Simulation summary

Li5Tl2 (R-3m, #166) (structure optimized with r2SCAN) was studied in LAK + Boltzmann transport with a constant mean free path (remark: the same calculation in r2SCAN missed its lab check), where its 295 K Hall concentration (unsigned, from the mean Hall coefficient) equals 5.76 ×10²² cm⁻³ and its μH(295 K) per nm of mean free path equals 0.865 cm² V⁻¹ s⁻¹. Within r2SCAN with spin–orbit coupling + Boltzmann transport with a constant mean free path, Nb3Ru5B2 (P4/mbm, #127) (structure optimized with r2SCAN) (remark: the same calculation in r2SCAN missed its lab check; so anisotropic that a polycrystal's value can lie far from the mean) is found to have a 295 K Hall concentration (unsigned, from the mean Hall coefficient) of 0.218 ×10²² cm⁻³. Lu2Ni2Al (Immm) (r2SCAN structure, axes a < b < c) was studied in HSE06 + Boltzmann transport with a constant mean free path (remark: the same calculation in r2SCAN missed its lab check; so anisotropic that a polycrystal's value can lie far from the mean), where its 295 K Hall concentration (unsigned, from the mean Hall coefficient) equals 7.20 ×10²² cm⁻³ and its μH(295 K) per nm of mean free path equals 0.622 cm² V⁻¹ s⁻¹. Within PBEsol + Boltzmann transport with a constant mean free path, C15 TaCr2 (structure optimized with r2SCAN) (remark: the same calculation in r2SCAN missed its lab check) is found to have a 295 K Hall concentration (unsigned, from the mean Hall coefficient) of 6.90 ×10²² cm⁻³ and a μH(295 K) per nm of mean free path of 0.899 cm² V⁻¹ s⁻¹. Ir3Sn7 (Im-3m, #229) (structure optimized with r2SCAN) was studied in r2SCAN with spin–orbit coupling + Boltzmann transport with a constant mean free path (remark: the same calculation in r2SCAN missed its lab check), where its 295 K Hall concentration (unsigned, from the mean Hall coefficient) equals 0.0731 ×10²² cm⁻³ and its μH(295 K) per nm of mean free path equals 8.95 cm² V⁻¹ s⁻¹. Within HSE06 + Boltzmann transport with a constant mean free path, CsRu2As2 (I4/mmm, #139) (structure optimized with r2SCAN) (remark: the same calculation in r2SCAN missed its lab check; so anisotropic that a polycrystal's value can lie far from the mean) is found to have a 295 K Hall concentration (unsigned, from the mean Hall coefficient) of 1.09 ×10²² cm⁻³ and a μH(295 K) per nm of mean free path of 2.51 cm² V⁻¹ s⁻¹. SrCu2Ge2 (I4/mmm) (r2SCAN structure) was studied in PBEsol + Boltzmann transport with a constant mean free path (remark: the same calculation in r2SCAN missed its lab check), where its 295 K Hall concentration (unsigned, from the mean Hall coefficient) equals 8.62 ×10²² cm⁻³ and its μH(295 K) per nm of mean free path equals 0.559 cm² V⁻¹ s⁻¹. Within LAK + Boltzmann transport with a constant mean free path, LaIr2As2 (P4/nmm, #129) (structure optimized with r2SCAN) (remark: the same calculation in r2SCAN missed its lab check) is found to have a 295 K Hall concentration (unsigned, from the mean Hall coefficient) of 2.04 ×10²² cm⁻³ and a μH(295 K) per nm of mean free path of 1.46 cm² V⁻¹ s⁻¹.